Simulation summary

InGaAlP$_{3}$ (P3m1), (0001) in-plane biaxial strain of +1.5%; GGA-PBEsol; calculated smallest direct gap: 0.967 eV
CuAl$_{3}$P$_{2}$Te$_{2}$ (P$\bar{4}$m2); PET-OMat-S+D3(BJ) (machine-learned potential); bulk modulus: 71 GPa
MnTiF6 (R-3); r2SCAN+rVV10; calculated band gap: 1.70 eV
Pb$_{3}$ZnS$_{2}$Se$_{2}$ (R3m); r2SCAN+SOC; formation energy: -0.54 eV per atom
SrSnHgO$_{2}$I$_{2}$ (Cm); GGA-PBEsol; calculated band gap: 1.90 eV
Cs$_{2}$KCuF$_{6}$ double perovskite, -2.4% biaxial strain parallel to (111), zero out-of-plane strain; G0W0+BSE; binding energy of the lowest direct exciton: 4.897 eV; energy of the lowest bright exciton: 4.821 eV
Na$_{2}$NiZnO$_{4}$ (P2/m), -1.2% uniaxial strain parallel to [100]; AM05; density of states within about 0.2 eV of the Fermi level: 0.417 states/eV per atom
Ca$_{2}$Y$_{2}$AgAuTe$_{6}$ (Amm2), +2% biaxial strain parallel to (001), zero out-of-plane strain; HSE06; calculated smallest direct gap: 1.595 eV
Ag$_{2}$Cu$_{3}$Al$_{2}$ (C2/m), -2% uniaxial strain parallel to [001]; vdW-DF; calculated band gap: 0.00 eV
ordered Sn$_{0.4}$Ge$_{0.6}$Se$_{0.2}$Te$_{0.8}$ (Imm2); PET-OMat-S (machine-learned potential); lowest optical phonon at the zone centre (negative if imaginary): -64.00 cm⁻¹
NaAgGe$_{2}$H$_{6}$ (Pm); PET-OMat-S (machine-learned potential); bulk modulus: 11 GPa
ordered Mg$_{0.75}$Zn$_{0.25}$Se (Amm2), (010) in-plane biaxial strain of +2%; DD-r2SCANH; calculated band gap: 3.80 eV
SrAg$_{2}$Te$_{2}$ (P$\bar{3}$m1); GGA-PBEsol; formation energy: -0.71 eV per atom
HfIn3N4 (Pm-3m), -0.8% biaxial strain in the (110) plane; HSE06 (remark: without LO-TO splitting); highest zone-center phonon frequency: 504 cm⁻¹
Lu$_{2}$TiNbGe$_{2}$ (P$\bar{4}$m2); r2SCAN+D3(BJ); formation energy: -0.77 eV per atom
Na$_{2}$CuRhCl$_{6}$ (R3); GGA-PBEsol; bulk modulus: 19 GPa